Calculated properties

The (110) surface of Zr5RuCo4 (P4/mmm) (6.7 Å film) was studied in r2SCAN+rVV10, where its magnetic moment per atom equals 0.2 μB/atom.
Within DFT-PBEsol, Sn₃U (Pm3̄m, cubic) (remark: not the ground state; doubtful) is found to have a magnetic moment per atom of 0.3 μB/atom.
Within HSE12s, Pt₃Co₂ (I4/mmm, tetragonal) is found to have a magnetic moment per atom of 1.1 μB/atom.
Within DFT-PBEsol, a (0001) slab of NiLi₂O₂ (thickness ≈ 10 Å) is found to have a magnetic moment per atom of 0.4 μB/atom.